DFT results

At the DFT-PBEsol level, V₂W₂Si₃Ge [#6] shows a bulk modulus of 200 GPa. According to PET-OMat-S (machine-learned potential), titanium niobium silicide (TiNbSi₂) [#26] has a bulk modulus of 166 GPa. According to DFT-PBEsol, intermetallic Mo₃Rh [#223] has a bulk modulus of 286 GPa. According to PET-OMat-S (machine-learned potential), TaNi6In [P-6m2] has a bulk modulus of 188 GPa. According to DFT-PBEsol, intermetallic HfZrAu₂ [#47] has a bulk modulus of 141 GPa. At the PET-OMat-S (machine-learned potential) level, intermetallic Pd₅IrAg₂ [#10] shows a bulk modulus of 157 GPa. At the DFT-PBEsol level, RbCdAs [P4/nmm] shows a bulk modulus of 26 GPa. At the DFT-PBEsol level, strontium calcium oxide (SrCaO₂) [#141] shows a bulk modulus of 103 GPa. According to SevenNet-0 (machine-learned potential), CdB₂TiO₆ [#148] has a bulk modulus of 128 GPa. According to DFT (LDA), CuYOSe [#129] has a bulk modulus of 101 GPa. According to DFT-PBEsol, CsCO₃ [#167] has a bulk modulus of 13 GPa. At the DFT-PBEsol level, TaWCo6 [P4/mmm] shows a bulk modulus of 290 GPa.